First-principles data

ruthenium aluminide (Pm-3m), unsupported 0.78-nm-thick nanosheet with (111) faces, made, 9 atomic layers thick, Al-terminated top and bottom, top side covered with 6.5 ordered N adatoms per nm² by r2SCAN (remark: this method missed its lab check on elements' work functions; the adsorbed layer is unstable against desorbing as molecules) → work function (mean of the top and bottom faces) 4.47 eV
Ba3Al2Ge2 (Immm), r2SCAN-relaxed structure, a < b < c by LAK + Boltzmann transport with a constant relaxation time (remark: the same calculation in r2SCAN missed its lab check on Hall coefficients for a constant mean free path; a component's sign depends on the scattering that is assumed; so anisotropic that a polycrystal's value can lie far from the mean) → ordinary weak-field Hall coefficient at 295 K (negative if electron-like) (field along a) 45.8 ×10⁻¹⁰ m³/C, ordinary weak-field Hall coefficient at 295 K (negative if electron-like) (field along b) -9.76 ×10⁻¹⁰ m³/C, ordinary weak-field Hall coefficient at 295 K (negative if electron-like) (field along c) 5.09 ×10⁻¹⁰ m³/C, ordinary weak-field Hall coefficient at 295 K (negative if electron-like) (averaged over directions) 13.7 ×10⁻¹⁰ m³/C
a-In–Ga–Zn–O with cation ratio In:Ga:Zn = 1:2:1, O atom (bonded to 1 In, 2 Ga and 1 Zn at 1.88 to 2.28 Å), quenched, defect-free, sample ID 3 by HSE06 on r2SCAN geometries (remark: such values missed their lab check; a learned potential made the glass) → quadrupole coupling C_Q of ¹⁷O 1.33 MHz
uncovered (111) face of CoSi2 with a terminal silicon–cobalt–silicon trilayer, surface Co atom (bonded to 7 Si, and to Si of the adsorbate; 0.5 Å below the adsorbate-free surface's top heavy atom) beside reacted SiH2(NEt2)2 (split into C8H21N2Si (on Co and Si) and H (on Co)), coverage = 0.91/nm2 by r2SCAN on r2SCAN+rVV10 geometries (remark: other products may be lower) → Bader charge of Co (ground state) -1.30 e, Bader charge of Co (with the core hole, counting its charge) -0.97 e
gaseous MoMeCl4⁺, triplet, rearranged, cation of: tetrachloro(methyl)molybdenum by ωB97X-D3(BJ) → Mo-C distance 3.359 Å, shortest Mo-Cl distance 2.188 Å
OH-terminated SiO2(101) (α-cristobalite, single silanols, 4.9 OH nm⁻²), etch step (*O)3HfF + H2O(g) → (*O)2HfF(OH)···*OH (H2O adding across the Hf-O back bond; Hf in place of the reacting Si atom), simulation cell of 1.63 nm² by HSE06-D3(BJ)//r2SCAN+rVV10 (remark: r2SCAN+rVV10 missed its lab check on barriers) → activation barrier (from the adsorbed state) 0.85 eV, transition-state energy (relative to the separated reactants) -0.16 eV, reverse barrier 0.13 eV
nitrogen at the asymmetric (10 -6 -4 1)/(8 -6 -2 -9) grain boundary with 70° misorientation in hexagonal close-packed ruthenium, lowest arrangement found, 3.97 solute atoms per nm² by PBEsol (remark: not checked against measurements; the solute changed the boundary's structure; a lower structure may exist) → segregation energy from its most stable site in bulk Ru (negative if bound) (mean per solute atom) -1.97 eV
germanium-I, defect pair of phosphorus on a lattice site and arsenic on a lattice site, at the measured lattice, charge 0, atom: P with 3 Ge at 2.33 to 2.34 Å, part of the defect by r2SCAN ΔSCF (remark: such values missed their lab check, which had only other elements; one k-point can split like atoms by about 0.3 eV) → core-level P 2p binding-energy shift (relative to P on Ge's site at charge +1) -1.49 eV, initial-state part of the P 2p shift (relative to P on Ge's site at charge +1) -1.46 eV, final-state (screening) part of the P 2p shift (relative to P on Ge's site at charge +1) -0.03 eV
diamond cubic silicon (Fd-3m), molybdenum on a lattice site, ground-state configuration in each charge state by HSE06 → transition level above the valence band top at a hydrostatic volume change of -1.5% (0/-1) 1.081 eV, transition level above the valence band top at a hydrostatic volume change of +1.5% (0/-1) 1.113 eV, transition level above the valence band top at -1% strain under uniaxial stress along [110] in the most favourable orientation (0/-1) 1.006 eV
gaseous MnH(CO)3⁺, sextet, cation of: tricarbonylhydridomanganese by B2GP-PLYP-D3(BJ)//ωB97X-D3(BJ) (remark: a ground state's spin is unsure) → electronic energy of the quartet relative to the sextet 0.17 eV
gas-phase dissociation i-C3F7I → i-C3F7 + I, parent molecule: heptafluoro-2-iodopropane by B2GP-PLYP-D3(BJ)//ωB97X-D3(BJ) (remark: not checked against measurements) → bond dissociation energy at 0 K 2.07 eV
Ti-N scission by HBr at an oxidized Ti nitride surface (aqueous, cluster model Ti(OH)3-NHTi(OH)3), route starting with metal binding of the new group, in 1 M pre-associated etchant with 3 extra explicit solvent waters by r2SCAN-D4/SMD//B3LYP-D4 (remark: this method missed its lab check; includes the metal's uptake of water; the metal may hold too few waters; forms with a further bridge, which can be much lower, were left out) → Gibbs energy of the reactant complex relative to the separated reactants (25 °C) -49.9 kJ/mol, Gibbs energy of the intermediate relative to the separated reactants (with the bond whole and a new group other than water on the metal, 25 °C) -33.4 kJ/mol, Gibbs energy of the second transition state relative to the separated reactants (Ti-N breaks, 25 °C) -11.8 kJ/mol, Gibbs energy of the product complex relative to the separated reactants (25 °C) -71.3 kJ/mol
gas-phase dissociative ionization e⁻ + ZnMe(SH) → Zn(SH) + CH3⁺ + 2 e⁻ by CCSD(T)//ωB97X-D3(BJ) (remark: not checked against measurements) → thermochemical threshold energy at 0 K 13.03 eV
bare W(110) surface, surface W atom (bonded to 10 W, and to O of the adsorbate; 0.1 Å above the adsorbate-free surface's top heavy atom; one of 2 alike) beside the adsorbed product of the step MoO2Cl2 → MoO2Cl* + Cl*, coverage = 0.88/nm2 by PBEsol ΔSCF on r2SCAN+rVV10 geometries (remark: its lab check passed, but had no case like this; the product may have lower forms) → core-level W 4f7/2 binding energy (from the Fermi level, calibrated to one measured line) 31.54 eV, core-level W 4f7/2 binding-energy shift (relative to the substrate's own line) 0.15 eV
an isolated pair of neutral Be and Kr atoms, lowest electronic state found, relative to the separate atoms by scalar-relativistic CCSD(T) (remark: not checked against measurements) → interaction energy (0.1 Å apart) 10008.6 eV, interaction energy (0.125 Å apart) 6931.7 eV, interaction energy (0.15 Å apart) 5010.5 eV, interaction energy (0.2 Å apart) 2873.6 eV, interaction energy (0.25 Å apart) 1825.3 eV, interaction energy (0.3 Å apart) 1254.5 eV
otherwise H-covered 4H-SiC(000-1), reaction H(g) + NH2* → NH* + H2(g) (abstraction by a radical) at a surface C atom, a neighbouring C bears H, 0.98 nm² cell by r2SCAN+rVV10 (remark: its k-points omit Γ, so the gap may be too wide) → calculated gap of the thin slab with its surface states (before the step) 3.21 eV, calculated gap of the thin slab with its surface states (after the step, with any gaseous product gone) 1.81 eV